DFT results

AM05 gives InP [P63/mmc] a calculated band-gap energy of 0.00 eV. When InP (phase not stated) is measured, the band gap is 1.35 eV (direct, approximate). MACE-MPA-0 (machine-learned potential) predicts that yttrium manganese iron germanide (Y₂MnFe₃Ge₄) [#21] has a formation energy per atom of -0.48 eV/atom.